[DFT (r2SCAN)] Al2CrS4 in I-4: maximum on-site magnetic moment = 3.36 μ_B, Js = 0.00 T, lowest energy among non-FM spin configurations, referenced to FM = -1 meV per magnetic atom
[DFT (r2SCAN)] CeFeO3 in Pnma: maximum on-site magnetic moment = 3.65 μ_B, Js = 0.00 T